DFT results

A surface C atom (bonded to 3 H, and to C of the adsorbate; 2.2 Å above the adsorbate-free surface's top heavy atom) beside reacted hexafluorobutadiene (split into C5H3F5 (with CH3 from the slab, with no bond to the surface) and F (on Si)) on SiO2 (amorphous, Si-CH3 coverage 4.1 nm⁻²) (coverage 0.69 per nm²) was studied in r2SCAN+rVV10 (remark: one small patch, and a learned potential made the glass; other products may be lower), where its internuclear distance of the carbon-hydrogen bond equals 1.09 Å and its surface–adsorbate C–C bond distance equals 1.50 Å.